1. BaSr2Mg2As4 (C2/m): TPSS (remark: doubtful: it includes the strain energy of another functional's geometry) enthalpy of mixing ΔH_mix from the C2/m end members Ba3Mg2As4 and Sr3Mg2As4 20.52 meV per atom
2. Ba2SrMg2As4 (C2/m): Hartree-Fock (remark: doubtful: it includes the strain energy of another functional's geometry) enthalpy of mixing ΔH_mix from the C2/m end members Ba3Mg2As4 and Sr3Mg2As4 -43.93 meV per atom